DFT results

amorphous InGaZnO$_4$ with a low mass density of 4.75 g cm⁻³, O atom (neighbours Ga at 1.85 Å (which has 4 O), In at 2.09 Å (4 O), Zn at 2.10 Å (4 O), In at 2.28 Å (6 O); 3.11 Å from the defect) at an O vacancy holding one H (charge 0; as H on metal; the missing O was bonded to 3 In; nearest metals In at 1.8 Å, In at 2.0 Å, In at 2.2 Å, Zn at 3.1 Å and Zn at 3.3 Å) by LAK on r2SCAN geometries (remark: not checked against measurements; a learned potential made the glass; it may ionize in a larger cell; this form is never the stable one in HSE06) -> A$_{iso}$(¹⁷O) -58.8 MHz, ¹⁷O hyperfine coupling A$_{xx}$ (smallest-magnitude principal value) -49.8 MHz, principal ¹⁷O hyperfine coupling constant of intermediate magnitude -49.9 MHz, ¹⁷O hyperfine principal value (largest in magnitude) -76.7 MHz
freestanding Hf$_{0.5}$Zr$_{0.5}$O$_2$ membrane with ($\bar{1}$11) faces and 3 cation layers, derived from the monoclinic P21/c polymorph, hafnium planes alternating with zirconium planes, each surface having 4 oxygen atom(s) per 44 Å² cell replaced with 2 fluorine atoms apiece by r2SCAN+rVV10 (remark: not checked against measurements) -> average M–O_3c bond length at the lower-vacuum-level surface 2.06 Å, mean Bader partial charge of O with cation coordination number 3 at the lower-vacuum-level termination -1.26 e, average M–O_4c bond length at the lower-vacuum-level surface 2.20 Å, mean Bader partial charge of O with cation coordination number 4 at the lower-vacuum-level termination -1.33 e
low quartz (SiO$_2$), N incorporated on the O sublattice complexed with Li at an interstitial site, lowest-energy configuration for each charge state by DD-r2SCAN (remark: not checked against measurements) -> ε(+/0) − E$_v$ 4.17 eV, pressure coefficient of the (+1/0) transition level relative to the valence band maximum 26 meV/GPa, rate of change with pressure of E$_C$ − E$_T$ for the (+1/0) level 103 meV/GPa
hydroxylated α-Al2O3(0001), with 15.3 bridging OH per nm², C atom (in a molecule with no bond to the surface; bonded to H, 2 C and Ru; C-C 1.41 to 1.42 Å, C-Ru 2.21 Å; one of 6 alike) of intact adsorbed (benzene)(1,3-cyclohexadiene)ruthenium, coverage 0.73 per nm² by r2SCAN ΔSCF on r2SCAN+rVV10 geometries (remark: its lab check passed, but had no case like this) -> binding energy E$_b$ of the carbon 1s level with respect to the vacuum level of the surface without adsorbates (calibrated to one measured line) 289.42 eV
w-AlN, O incorporated on the N sublattice complexed with O incorporated on the N sublattice, charge -1, spin 1/2, about C1 symmetry, nucleus: Al with 1 O at 1.80 Å, 2 N at 1.90 to 1.91 Å and 1 Al at 2.54 Å, 2.9 Å from the atom with the most spin by PBEsol on HSE06 geometries (remark: this charge is never the stable one; the isotropic part lacks core polarization) -> ²⁷Al isotropic hyperfine coupling constant 177 MHz, axial part b of the aluminum-27 hyperfine interaction (A∥ = A$_{iso}$ + 2b) 20.0 MHz
decomposition of MoOCl$_4$* to MoCl$_4$* + O* over silicon-terminated Mo$_3$Si(110) with preadsorbed chlorine (7.4 atoms/nm²), 1.35 nm² of surface per periodic cell by optB88-vdW//rev-vdW-DF2 (remark: the same calculation in rev-vdW-DF2 missed its lab check on clean surfaces' barriers; the layer rearranges into a higher form than its reference, and a lower one may exist; it binds differently on the clean surface) -> ΔE$_{TS}$ relative to the clean surface (gas-phase reference for both) 3.23 eV
P(CH$_3$)$_3$ adlayer on the Al/Cu-terminated (101) surface of θ-CuAl$_2$, 1.41 nm² of surface per periodic cell by rev-vdW-DF2 -> surface work function at 2.8 adsorbates/nm² 2.32 eV, average Bader charge per adsorbate at a coverage of 2.8 nm⁻² 0.00 e
monoclinic HfO2 [P21/c], Mg on Hf's site next to interstitial Cu, charge 0, spin 1/2, about C1 symmetry, nucleus: O with 1 Cu at 1.93 Å and 3 Hf at 2.12 to 2.19 Å, 1.93 Å from the atom with the most spin by HSE -> p-projected spin magnetization within the atom's PAW sphere 0.066 electrons
near-interface Si dangling bond with two Si and one Ge back-bonds at SiO$_2$ on Si-strained Si$_{0.75}$Ge$_{0.25}$(110), 0.8 Å into the Si0.75Ge0.25 from interface 2, total charge 0, reaction: Si• + HF → Si-F + H by LC-ωPBE (remark: one path at one site in one model; the released atom ends up bonded, not free; not checked against measurements) -> relative energy of the initial state (zero: separated neutral dangling bond and HF gas molecule) 0.13 eV, energy of the transition state with respect to the neutral dangling bond plus free HF 1.76 eV, E$_{FS}$ relative to neutral DB + HF(g) 0.28 eV
Rh(Me-amd)(CO)$_2$(ads) → Rh(CH$_3$NC(CH$_3$)NCH$_2$)(CO)$_2$(ads) + H(ads) on the Rh(111) surface precovered with 6.4 CH$_3$ per nm², 1.57 nm² cell, Me-amd: N,N'-dimethylacetamidinate by rev-vdW-DF2 (remark: this method missed its lab check on clean surfaces' barriers) -> forward activation barrier from the adsorbed reactant 0.94 eV, ΔE$_{TS}$ relative to the clean surface (gas-phase reference for both) 1.30 eV
CoSi$_2$ [Fm$\bar{3}$m], Sb incorporated on the Co sublattice by r²SCAN -> net Bader charge of antimony -0.63 e, atomic magnetic moment of antimony 0 μB, V$_{rel}$ 20.5 Å^3, minimum Sb-Si distance 2.63 Å
CH$_3$OH on the (0001) face of ruthenium precovered by 1,3-cyclohexadiene at 1.9 per nm², 1.59 nm² cell, chd: 1,3-cyclohexadiene by optB88-vdW//rev-vdW-DF2 (remark: the same calculation in rev-vdW-DF2 missed its lab check on clean surfaces) -> E$_{ads}$ (negative if bound) -0.75 eV
amorphous multicomponent oxide with In, Ga and Zn cations in a mole ratio of 4:1:1, O atom (bonded to 2 In and 1 Zn; 3.52 Å from the defect) at interstitial H (charge -1; as H on metal; nearest metals Ga at 1.6 Å, In at 2.0 Å, In at 3.1 Å, In at 3.3 Å and In at 3.4 Å) by r²SCAN (remark: not checked against measurements; a learned potential made the glass; usually not the lowest form at this charge; includes a lasting rearrangement of the glass; without the cell's charged background, about 0.2 eV higher per unit of positive charge; with the core hole its sign may differ) -> initial-state oxygen 1s core-electron binding energy minus its mean value in the film without defects -0.71 eV, initial-state oxygen 1s core-electron binding energy minus that of the same atom without the defect 0.06 eV
BP (F-43m) with 3.12% of the B atoms replaced by Cd (1.3×10²¹ cm⁻³), neutral dopants on a regular lattice, r2SCAN cell of the dopant-free crystal, SOC off by HSE06 on r2SCAN geometries (remark: not checked against measurements; its carriers are neither clearly free nor bound) -> energy shift of the bottom of the conduction band on doping, with the cores of the host atoms lined up 0.068 eV, spectral weight retained by the conduction band edge 93 %, Cd contribution to the conduction band minimum 2.2 %
amorphous multicomponent oxide with In, Ga and Zn cations in a mole ratio of 2:3:1, In atom (bonded to 4 O at 2.06 to 2.14 Å), quenched sample no. 7, free of defects by HSE06 on r2SCAN geometries (remark: such values missed their lab check, which had only other elements; a learned potential made the glass) -> quadrupole coupling constant C_Q of ¹¹⁵In -181 MHz
PtAl$_2$ [Fm$\bar{3}$m], unsupported Ø 0.76 nm nanowire with [110] axial orientation, made, wire stoichiometry Al$_7$Pt$_4$, 11 atoms in the 1D unit cell by RPBE on rescaled r2SCAN geometries (remark: this method missed its lab check on elements' work functions; run without spin, though it may be magnetic) -> work function 4.12 eV
(0001) face of beta-Si$_3$N$_4$ bearing 6.0 NH$_2$ and 6.0 NH species per square nanometre, O atom (in C2CoNO3; bonded to C; one of 2 alike) of the adsorbed product of the step Co(CO)3(NO) → Co(CO)2(NO)* + CO, coverage = 0.67/nm2 by r2SCAN ΔSCF on r2SCAN+rVV10 geometries (remark: not checked against measurements; the product may have lower forms) -> initial-state contribution to the oxygen 1s chemical shift from oxygen bonded to carbon in Co(CO)$_3$(NO) vapour -1.75 eV
polar orthorhombic (Pca21) Hf0.5Zr0.5O2 with Mg on 3.12% of the cation sites and Ta on 6.25% of the cation sites, stress-free, one quasi-random Zr15Hf14Ta2MgO64 cell, uniform polarization reversal with oxygen crossing the cation planes, through Pbcm by r2SCAN+rVV10 -> average volume per cation in the transition-state structure 32.49 Å^3, computed band gap (at the transition state) 4.14 eV
TiAl$_3$ [I4/mmm], Ar bound to the Al vacancy, energetically most favorable Al site by r²SCAN (remark: not checked against measurements; the lowest interstitial has a host atom off its site, which may take a high barrier to reach; in the undisturbed crystal it would dissolve less, bind to vacancies much more strongly and perhaps move faster) -> log₁₀ c$_v$ for 50% Ar trapping at 100 °C (c$_v$ in vacancies per host atom) -62.7, log₁₀ c$_v$ for 50% Ar trapping at 400 °C (c$_v$ in vacancies per host atom) -34.7, log₁₀ c$_v$ for 50% Ar trapping at 800 °C (c$_v$ in vacancies per host atom) -21.7
MoSi$_2$ [I4/mmm], 0.2 at.% Si-rich by PBEsol + transition-state theory with r2SCAN vibrations (remark: the same calculation in r2SCAN missed its lab check on diffusion in compounds; may not be converged with the cell's size; a lower path may exist) -> in-plane (basal) diffusion activation energy Q of Si at 300 °C (net atomic transport, not tracer) 4.13 eV, log10 of the mass-transport (not tracer) diffusion coefficient of Si in cm²/s at 100 °C in the basal plane -55.1, log10 of the mass-transport (not tracer) diffusion coefficient of Si in cm²/s at 300 °C in the basal plane -35.7, log10 of the mass-transport (not tracer) diffusion coefficient of Si in cm²/s at 400 °C in the basal plane -30.3
bare Co(0001) slab, surface Co atom (bonded to 9 Co, and to N of the adsorbate; 0.2 Å above the adsorbate-free surface's top heavy atom) beside intact adsorbed NF3, coverage = 1.19/nm2 by RPBE ΔSCF on r2SCAN+rVV10 geometries (remark: its lab check passed, but had no case like this; at best metastable, as a reacted form is lower; about the mean of a spin-split line) -> Co 2p3/2 core-level shift with respect to the substrate line -0.10 eV
amorphous MgSiO3, one H2O molecule, at one cell's bottleneck, in a ring of 2 Mg, 5 Si and 7 O atoms, centred 1.75 Å from the nearest atom of the undisturbed glass, closest contact H to O 1.85 Å by rev-vdW-DF2 on r2SCAN+rVV10 geometries (remark: not checked against measurements; a learned potential made the glass; for the intact gas, which may also react with the glass; one of the path's saddles is unconfirmed, so the barrier may be too low; a lower path may be missing) -> activation energy of permeability (peak of the lowest-barrier path across the glass, gas-phase reference) 1.42 eV, E$_a$ for diffusion (highest transition state on the easiest route through the glass vs. the most stable site) 2.14 eV
amorphous indium-gallium oxide (1:5 In:Ga), O atom (bonded to 1 In and 2 Ga; 3.83 Å from the defect) at interstitial H (charge -1; as a hydroxyl; nearest metals Ga at 2.2 Å, Ga at 2.3 Å, Ga at 2.3 Å, Ga at 2.6 Å and Ga at 2.7 Å) by r²SCAN (remark: such values missed their lab check; a learned potential made the glass; metals trap two of the electrons, and in HSE06 such forms are almost never as stable as charge +1; includes a lasting rearrangement of the glass) -> oxygen-17 quadrupolar coupling C_Q 5.63 MHz, asymmetry parameter η of the electric field gradient tensor 0.67
4H-SiC [P63mc], As on Si's site next to Cl on C's site, in its lowest form at each charge by HSE (remark: not checked against measurements) -> formation energy change ΔE$_{form}$ at the VBM for defect charge +2 and a -1.5% hydrostatic change in cell volume 324 meV, formation energy change ΔE$_{form}$ at the VBM for defect charge +2 and a +1.5% hydrostatic change in cell volume -319 meV, formation enthalpy change of the defect in charge state +2 with -2% equibiaxial strain in the (001) plane, Fermi energy at the valence-band edge 953 meV, formation enthalpy change of the defect in charge state +2 with +2% equibiaxial strain in the (001) plane, Fermi energy at the valence-band edge -630 meV, change in defect formation energy at -1% strain under uniaxial stress along [100] for charge state +2, most favorable orientation, Fermi level at the VBM 272 meV, change in defect formation energy at +1% strain under uniaxial stress along [100] for charge state +2, most favorable orientation, Fermi level at the VBM -101 meV